Computed values

* Y2MgS3, thin film exposing the (100) face, ~8 Å thick ({110} of the parent cubic lattice), outermost Y replaced by Sc: DFT-HSE06 WF 2.92 eV
* AuCu4Sn [F-43m], neutral Au vacancy, 24-atom cell: optB88-vdW density of states within about 0.4 eV of the Fermi energy 0.380 states/eV per atom